DFT results

When Pb₂ZrTiO₆ (lead zirconate titanate 50/50) [Pmm2] is calculated with DFT-PBE, the ΔHf is -2.4 eV/atom.
We ran rSCAN on SiC₅ [P3m1] (remark: doubtful: it includes the strain energy of another functional's geometry) and found that its ΔHf is 0.4 eV/atom.
We ran PET-OMat-S+D3(BJ) (machine-learned potential) on orthorhombic silicon(IV) sulfide and found that its ΔHf is -0.8 eV/atom. Experiment gives SiS2 (Ibam) a formation enthalpy of -250.6 kJ/mol (298 K).
When CoMnSbO₆ [P4₂nm] is calculated with PBE+U, the ΔHf is -1.7 eV/atom.
When ZrVZn [P-62c] is calculated with DFT-PBE, the ΔHf is 0.0 eV/atom.
We ran WC on Hf2ZrTiO8 [I-42m] and found that its ΔHf is -3.5 eV/atom.
We ran DFT-PBEsol on Ca₅Bi₃ [P6₃/mcm] and found that its ΔHf is -0.9 eV/atom.
When HfZr₂CrN₄ [C2/m] is calculated with DFT-PBEsol, the ΔHf is -1.6 eV/atom.
We ran DFT-PBE on Ga3V2As3 [R32] (remark: doubtful: it includes the strain energy of another functional's geometry) and found that its ΔHf is 0.0 eV/atom.
When WMoTe₄ [P-3m1] is calculated with AM05 (remark: doubtful: it includes the strain energy of another functional's geometry), the ΔHf is -0.1 eV/atom.
When BiAlO₃ [R3m] is calculated with PBE+D3(BJ), the ΔHf is -2.2 eV/atom.
We ran DFT-PBEsol on HgSiN₂ [P3m1] (remark: doubtful: it includes the strain energy of another functional's geometry) and found that its ΔHf is -0.1 eV/atom.
When Y2GaAlN4 [Cm] is calculated with DFT-PBE (remark: doubtful: it includes the strain energy of another functional's geometry), the ΔHf is -1.2 eV/atom.
We ran DFT (LDA) on Pb₂HgSn₂Te₅ [P4mm] (remark: doubtful: it includes the strain energy of another functional's geometry) and found that its ΔHf is -0.1 eV/atom.
We ran DFT-PBE on BaCaTi₂O₆ [P4/mmm] and found that its ΔHf is -3.1 eV/atom.
When Ga₃As₂P [P3m1] is calculated with DFT (LDA), the ΔHf is -0.3 eV/atom.